Calculated properties

Crystal; Symmetry; System; Theory; WF [eV]
Ti2Co2Ir2GaAl; P-4m2; (101) surface, ending in half a plane of Co over GaAl; DFT (r2SCAN); 4.21
Y2C3; I-43d, cubic; (211)-oriented surface, terminated by Y over Y and C; DFT (r2SCAN); 3.06